Computed values

LiAl2SbO6 (R3), (11-23) surface; r²SCAN; surface energy: 1.48 J/m²
CuAu2TaS4 (P-42m); r²SCAN; formation energy: -0.51 eV per atom
La32CTe23 (I-4), NSP calculation; r²SCAN+rVV10; volume: 31.2 Å³ per atom
M-YNbO4, chlorine in an interstitial position (Cl_i); the study of a defect (r²SCAN, against HSE06's band edges); defect's formation energy in mid-gap, under the growth that favours it: 5.12 eV; mid-gap cost of interstitial Cl from its element: 3.92 eV
Be2GeSi5As4 (Cm); HSE06 with spin-orbit coupling; calculated band gap: 1.19 eV
NiCr2O7 (P2_1); r²SCAN+U+rVV10; density: 3.16 g/cm³
HfTi3N4 (Pm-3m); r²SCAN; magnetic moment: 0.00 μB per atom
SrPbV2O8 (C2/c); r²SCAN+U; formation energy: -2.29 eV per atom